MnPtFe10 (P1) was studied in r²SCAN (remark: doubtful: it includes the strain energy of another functional's geometry), where its E_mix (ref. MnFe5 and PtFe5, both Cm) equals 138.0 meV/atom.